First-principles data

Task: estimate the DFT (PBEsol) result for hexagonal WNiP (#189) (at the r2SCAN equilibrium geometry).
Answer: Fermi velocity averaged over the Fermi surface 2.60 ×10⁵ m/s